Task: estimate the r²SCAN result for interstitial H in a non-crystalline In-Ga-Zn mixed oxide (In:Ga:Zn = 2:1:3 by moles of metal) (mean over samples, Fermi level at the conduction band minimum, against ½H2) (remark: a learned potential made the glass; not checked against measurements).
Answer: formation energy of the energetically most favourable site, charge +1 -1.41 eV and most-stable-site formation energy (charge -1, only hydridic H counted at -1) 0.83 eV

Task: estimate the DD-PBE0 result for V_O defect in amorphous InGaZnO$_{4}$ with a low density of 5.24 g/cm³ (168-atom sample no. 8, Fermi level at the conduction band minimum, against ½O2) (remark: a learned potential made the glass; not checked against measurements; corrected for the glass's own relaxation).
Answer: formation energy of the energetically most favourable site, charge 0 2.76 eV

Q: What does DD-PBE0 give for oxygen vacancy in amorphous In–Zn–O (In:Zn = 1:5) (150-atom sample no. 3, Fermi level at the conduction band minimum, against ½O2) (remark: a learned potential made the glass; not checked against measurements; corrected for the glass's own relaxation)?
A: The formation energy of the energetically most favourable site, charge +2 is 2.53 eV.

Task: estimate the HSE06 result for H at an interstitial site in amorphous In-Zn oxide (In:Zn = 1:1 at. ratio) (162-atom sample no. 1, Fermi level at the conduction band minimum, against ½H2) (remark: a learned potential made the glass; not checked against measurements).
Answer: formation energy of the energetically most favourable site, charge +1 -1.23 eV and most-stable-site formation energy (charge -1, only hydridic H counted at -1) 0.94 eV

Task: estimate the HSE06 result for H at an interstitial site in amorphous In-Ga oxide (In:Ga = 1:5 at. ratio) (180-atom sample no. 6, Fermi level at the conduction band minimum, against ½H2) (remark: a learned potential made the glass; not checked against measurements).
Answer: formation energy of the energetically most favourable site, charge +1 -0.76 eV and most-stable-site formation energy (charge -1, only hydridic H counted at -1) 0.62 eV

Task: estimate the DD-PBE0 result for O vacancy in amorphous In–Ga–Zn–O with a cation ratio In:Ga:Zn of 1:2:1 (171-atom sample no. 3, Fermi level at the conduction band minimum, against ½O2) (remark: a learned potential made the glass; not checked against measurements).
Answer: formation energy of the energetically most favourable site, charge 0 2.66 eV

Q: What does HISS give for interstitial H in amorphous Ga-Zn oxide (Ga:Zn = 5:1) (174-atom sample no. 3, Fermi level at the conduction band minimum, against ½H2) (remark: a learned potential made the glass; not checked against measurements; includes a lasting rearrangement of the glass)?
A: The formation energy E$_{f}$ at the most favorable site for OH with two neighboring trapped electrons at charge -1 is -0.13 eV.

Task: estimate the HSE06 (relaxed in HSE06) result for an O vacancy in amorphous In-Ga-Zn oxide (In:Ga:Zn = 1:3:2) (168-atom sample no. 5, Fermi level at the conduction band minimum, against ½O2) (remark: a learned potential made the glass; not checked against measurements).
Answer: formation energy of the energetically most favourable site, charge +2 2.94 eV and formation energy of the energetically most favourable site, charge 0 2.53 eV

Task: estimate the HISS result for oxygen vacancy in amorphous In–Zn–O (In:Zn = 5:1) (174-atom sample no. 6, Fermi level at the conduction band minimum, against ½O2) (remark: a learned potential made the glass; not checked against measurements).
Answer: formation energy of the energetically most favourable site, charge +2 2.07 eV and formation energy of the energetically most favourable site, charge 0 3.24 eV

Q: What does HSE06 give for oxygen vacancy in amorphous In–Zn–O (In:Zn = 2:1) (168-atom sample no. 4, Fermi level at the conduction band minimum, against ½O2) (remark: a learned potential made the glass; not checked against measurements)?
A: The formation energy of the energetically most favourable site, charge +2 is 1.20 eV and the formation energy of the energetically most favourable site, charge 0 is 2.47 eV.

Task: estimate the DD-PBE0 result for an O vacancy in amorphous In-Ga-Zn oxide (In:Ga:Zn = 2:1:2) (161-atom sample no. 6, Fermi level at the conduction band minimum, against ½O2) (remark: a learned potential made the glass; not checked against measurements).
Answer: formation energy of the energetically most favourable site, charge +2 2.43 eV and formation energy of the energetically most favourable site, charge 0 2.51 eV

Task: estimate the HSE06 (relaxed in HSE06) result for oxygen vacancy in amorphous In–Ga–O (In:Ga = 1:1) (mean over samples, Fermi level at the conduction band minimum, against ½O2) (remark: a learned potential made the glass; not checked against measurements).
Answer: formation energy of the energetically most favourable site, charge +2 2.00 eV and formation energy of the energetically most favourable site, charge 0 2.41 eV

Task: estimate the HSE06 result for interstitial H in amorphous In-Zn oxide (In:Zn = 1:3) (153-atom sample no. 3, Fermi level at the conduction band minimum, against ½H2) (remark: a learned potential made the glass; not checked against measurements; the trap may ionise in a larger cell).
Answer: formation energy E$_{f}$ at the most favorable site for OH with two neighboring trapped electrons at charge -1 0.83 eV

Q: What does HSE06 (relaxed in HSE06) give for O vacancy in amorphous In–Ga–Zn–O with a cation ratio In:Ga:Zn of 10:1:1 (177-atom sample no. 5, Fermi level at the conduction band minimum, against ½O2) (remark: a learned potential made the glass; not checked against measurements)?
A: The formation energy of the energetically most favourable site, charge +2 is 1.25 eV and the formation energy of the energetically most favourable site, charge 0 is 1.88 eV.

Task: estimate the HSE06 result for O vacancy in amorphous In–Ga–Zn–O with a cation ratio In:Ga:Zn of 2:1:1 (171-atom sample no. 1, Fermi level at the conduction band minimum, against ½O2) (remark: a learned potential made the glass; not checked against measurements).
Answer: formation energy of the energetically most favourable site, charge 0 2.45 eV

Task: estimate the r²SCAN result for interstitial H in amorphous In-Sn oxide (In:Sn = 9:1) (153-atom sample no. 5, Fermi level at the conduction band minimum, against ½H2) (remark: a learned potential made the glass; not checked against measurements).
Answer: formation energy of the energetically most favourable site, charge +1 -1.57 eV and most-stable-site formation energy (charge -1, only hydridic H counted at -1) 1.75 eV

Task: estimate the DD-PBE0 result for H at an interstitial site in amorphous Ga-Zn oxide (Ga:Zn = 1:5 at. ratio) (150-atom sample no. 5, Fermi level at the conduction band minimum, against ½H2) (remark: a learned potential made the glass; not checked against measurements; includes a lasting rearrangement of the glass).
Answer: formation energy E$_{f}$ at the most favorable site for OH with two neighboring trapped electrons at charge -1 -0.38 eV

Task: estimate the HSE06 (relaxed in HSE06) result for interstitial H in a non-crystalline In-Ga-Zn mixed oxide (In:Ga:Zn = 1:3:6 by moles of metal) (154-atom sample no. 5, Fermi level at the conduction band minimum, against ½H2) (remark: a learned potential made the glass; not checked against measurements).
Answer: formation energy of the energetically most favourable site, charge +1 -0.82 eV and most-stable-site formation energy (charge -1, only hydridic H counted at -1) 0.51 eV

Task: estimate the HISS result for interstitial H in a non-crystalline In-Ga-Zn mixed oxide (In:Ga:Zn = 1:1:2 by moles of metal) (162-atom sample no. 7, Fermi level at the conduction band minimum, against ½H2) (remark: a learned potential made the glass; not checked against measurements; corrected for the glass's own relaxation).
Answer: formation energy of the energetically most favourable site, charge +1 -0.54 eV

Q: What does DD-PBE0 give for interstitial H in a non-crystalline In-Ga-Zn mixed oxide (In:Ga:Zn = 5:1:6 by moles of metal) (162-atom sample no. 6, Fermi level at the conduction band minimum, against ½H2) (remark: a learned potential made the glass; not checked against measurements; includes a lasting rearrangement of the glass)?
A: The formation energy E$_{f}$ at the most favorable site for OH with two neighboring trapped electrons at charge -1 is 0.13 eV.

Q: What does DD-PBE0 give for interstitial H in a non-crystalline In-Ga-Zn mixed oxide (In:Ga:Zn = 2:3:1 by moles of metal) (174-atom sample no. 1, Fermi level at the conduction band minimum, against ½H2) (remark: a learned potential made the glass; not checked against measurements)?
A: The formation energy of the energetically most favourable site, charge +1 is -0.42 eV and the most-stable-site formation energy (charge -1, only hydridic H counted at -1) is 0.48 eV.

Task: estimate the HISS result for interstitial H in a non-crystalline In-Ga-Zn mixed oxide (In:Ga:Zn = 1:4:1 by moles of metal) (174-atom sample no. 5, Fermi level at the conduction band minimum, against ½H2) (remark: a learned potential made the glass; not checked against measurements).
Answer: formation energy of the energetically most favourable site, charge +1 -0.65 eV, most-stable-site formation energy (charge -1, only hydridic H counted at -1) 0.02 eV and formation energy E$_{f}$ at the most favorable site for OH with two neighboring trapped electrons at charge -1 0.07 eV

Q: What does HSE06 give for H at an interstitial site in amorphous Ga-Zn oxide (Ga:Zn = 2:1 at. ratio) (168-atom sample no. 5, Fermi level at the conduction band minimum, against ½H2) (remark: a learned potential made the glass; not checked against measurements)?
A: The formation energy of the energetically most favourable site, charge +1 is -0.14 eV and the most-stable-site formation energy (charge -1, only hydridic H counted at -1) is -0.68 eV.

Task: estimate the DD-PBE0 result for H at an interstitial site in amorphous Ga-Zn oxide (Ga:Zn = 1:1 at. ratio) (162-atom sample no. 1, Fermi level at the conduction band minimum, against ½H2) (remark: a learned potential made the glass; not checked against measurements).
Answer: formation energy of the energetically most favourable site, charge +1 0.03 eV and most-stable-site formation energy (charge -1, only hydridic H counted at -1) -0.79 eV

Q: What does HISS give for O vacancy in amorphous In–Ga–Zn–O with a cation ratio In:Ga:Zn of 3:1:1 (168-atom sample no. 6, Fermi level at the conduction band minimum, against ½O2) (remark: a learned potential made the glass; not checked against measurements)?
A: The formation energy of the energetically most favourable site, charge +2 is 2.40 eV and the formation energy of the energetically most favourable site, charge 0 is 2.82 eV.

Task: estimate the HSE06 result for a-In$_{2}$O$_{3}$ containing one V_O (180-atom sample no. 1, Fermi level at the conduction band minimum, against ½O2) (remark: a learned potential made the glass; not checked against measurements).
Answer: formation energy of the energetically most favourable site, charge +2 0.99 eV and formation energy of the energetically most favourable site, charge 0 2.34 eV

Q: What does DD-PBE0 give for O vacancy in amorphous In–Ga–Zn–O with a cation ratio In:Ga:Zn of 1:1:4 (mean over samples, Fermi level at the conduction band minimum, against ½O2) (remark: a learned potential made the glass; not checked against measurements)?
A: The formation energy of the energetically most favourable site, charge +2 is 3.01 eV and the formation energy of the energetically most favourable site, charge 0 is 2.55 eV.

Task: estimate the DD-PBE0 result for interstitial H in a non-crystalline In-Ga-Zn mixed oxide (In:Ga:Zn = 3:1:2 by moles of metal) (168-atom sample no. 4, Fermi level at the conduction band minimum, against ½H2) (remark: a learned potential made the glass; not checked against measurements; includes a lasting rearrangement of the glass).
Answer: formation energy E$_{f}$ at the most favorable site for OH with two neighboring trapped electrons at charge -1 -0.25 eV

Q: What does HSE06 (relaxed in HSE06) give for interstitial H in a non-crystalline In-Ga-Zn mixed oxide (In:Ga:Zn = 4:1:1 by moles of metal) (174-atom sample no. 7, Fermi level at the conduction band minimum, against ½H2) (remark: a learned potential made the glass; not checked against measurements; corrected for the glass's own relaxation)?
A: The formation energy of the energetically most favourable site, charge +1 is -1.21 eV.

Q: What does DD-PBE0 give for an O vacancy in amorphous Ga-Zn oxide (Ga:Zn = 1:2) (156-atom sample no. 5, Fermi level at the conduction band minimum, against ½O2) (remark: a learned potential made the glass; not checked against measurements)?
A: The formation energy of the energetically most favourable site, charge +2 is 4.36 eV and the formation energy of the energetically most favourable site, charge 0 is 3.06 eV.

Q: What does DD-PBE0 give for O vacancy in amorphous In–Ga–Zn–O with a cation ratio In:Ga:Zn of 5:1:3 (168-atom sample no. 4, Fermi level at the conduction band minimum, against ½O2) (remark: a learned potential made the glass; not checked against measurements)?
A: The formation energy of the energetically most favourable site, charge 0 is 2.61 eV.

Q: What does HSE06 (relaxed in HSE06) give for interstitial H in a non-crystalline In-Ga-Zn mixed oxide (In:Ga:Zn = 2:2:1 by moles of metal) (168-atom sample no. 7, Fermi level at the conduction band minimum, against ½H2) (remark: a learned potential made the glass; not checked against measurements; includes a lasting rearrangement of the glass)?
A: The formation energy E$_{f}$ at the most favorable site for OH with two neighboring trapped electrons at charge -1 is -0.04 eV.